r²SCAN and HSE06 run on PdGeTeO6 (#163) finished: wavenumber of the most intense infrared band = 545 1/cm, integrated intensity of the strongest infrared absorption band = 2343 km/mol, total IR intensity = 6086 km/mol, highest polar longitudinal optical phonon frequency = 732 1/cm
r²SCAN and r²SCAN+rVV10 run on TlErS2 (R-3m) finished: high-frequency dielectric constant = 6.69, ionic dielectric constant ε_ion = 15.3, refractive index n = 2.59, birefringence = 0.131, sub-gap reflectivity R = 0.196, electronic part of the polarisability (αel) = 15.7 Å³ per formula unit